BaCu4Al (Cmmm) by DFT (r2SCAN) → heat of formation -0.04 eV/atom
TaPd12 (Im-3), (110) surface by DFT (r2SCAN) → surface energy per unit area 1.61 J/m^2
β-Nb2N, (11-21) slab by DFT (r2SCAN) → surface energy per unit area 2.36 J/m^2
BeGaB3O7 (P21/m) by DFT (r2SCAN) → stabilisation energy of the self-trapped hole relative to the delocalised hole 0.55 eV, depth of the in-gap state of the self-trapped hole 1.85 eV